* dissociation of adsorbed H₂ into 2 H adatoms on Ir(111) at a Cp coverage of 1.2 nm⁻², 1.61 nm² of surface per periodic cell: harmonic transition-state theory on RPBE//rev-vdW-DF2 (remark: the saddle is mainly another motion than the bond's breaking) log10 of the forward rate constant in s⁻¹ (200 °C) 10.5, log10 of the forward rate constant in s⁻¹ (300 °C) 10.9, log10 of the forward rate constant in s⁻¹ (400 °C) 11.2, log10 of the backward rate constant in s⁻¹ (300 °C, per site at unit coverages) 6.6, log10 of the reaction probability per collision from the gas (300 °C, if the layer doesn't block it) -2.2
* the reaction AlH(CH2CHCH2)* → Al(CH2CHCH2)* + H* on Al-terminated Ni2Al3(10-11): harmonic transition-state theory on r2SCAN+rVV10//rev-vdW-DF2 (remark: the same calculation in rev-vdW-DF2 missed its lab check on barriers) log10 of the forward rate constant in s⁻¹ (200 °C) 9.3, log10 of the forward rate constant in s⁻¹ (300 °C) 10.0, log10 of the forward rate constant in s⁻¹ (400 °C) 10.5, log10 of the backward rate constant in s⁻¹ (300 °C, per site at unit coverages) 11.3
* reaction Ru(dmpd)2* + H* → Ru(dmpd)* + Hdmpd* on Ru(10-11), Hdmpd: 2,4-dimethyl-1,3-pentadiene, dmpd: 2,4-dimethylpentadienyl: harmonic transition-state theory on r2SCAN+rVV10//rev-vdW-DF2 (remark: the same calculation in rev-vdW-DF2 missed its lab check on barriers; the path may rise further; a lower path, on which other bonds change too, may exist; only an estimate, as no saddle converged) log10 of the forward rate constant in s⁻¹ (200 °C, per site at unit coverages) 9.7, log10 of the forward rate constant in s⁻¹ (300 °C, per site at unit coverages) 10.2, log10 of the forward rate constant in s⁻¹ (400 °C, per site at unit coverages) 10.6, log10 of the backward rate constant in s⁻¹ (300 °C, per site at unit coverages) -19.9
* the reaction CH3CH2I* → CH3CHI* + H* on Rh(111) precovered with 9.9 CO per nm², 1.01 nm² cell: harmonic transition-state theory on rev-vdW-DF2 (remark: this method missed its lab check on clean surfaces' barriers) log10 of the forward rate constant in s⁻¹ (200 °C) 0.1, log10 of the forward rate constant in s⁻¹ (300 °C) 2.1, log10 of the forward rate constant in s⁻¹ (400 °C) 3.6, log10 of the reaction probability per collision from the gas (300 °C, if the layer doesn't block it) -7.5